Computed values

| Crystal | Space group | Method | Result |
|---|---|---|---|
| Au2PtTi | Pmmn | r2SCAN | net magnetization 0.00 μB per atom |
| Cl4F2GeK2 | C2/m | r2SCAN, at 0 K, by one route | spontaneous polarization 0.0 μC cm⁻² |
| HfSr2Te4 | Pbam | HSE06 | calculated Eg 1.02 eV |
| O2Rb2 | Immm | the Bethe-Salpeter equation (on r2SCAN's bands) | BSE binding energy of the lowest singlet exciton 1.471 eV; energy of the first bright exciton relative to the lowest singlet exciton 168 meV; energy difference ΔE between the first non-dark singlet state and the lowest singlet state 0.000 meV; total oscillator strength density of the lowest-lying bright exciton 0.26 per nm³; first bright exciton's oscillator strength in its most strongly absorbed polarisation 0.8 per nm³; singlet–triplet exchange splitting of the lowest exciton 934.5 meV |